First-principles data

Compound, Space group, Theory, Remark, Highest-frequency Γ mode without LO–TO splitting [cm⁻¹]
Co4PdPt3, "P4mm, no. 99", PBEsol, without LO-TO splitting, 274
CrRu5, Cmmm, MACE-MPA-0 (machine-learned potential), without LO-TO splitting, 207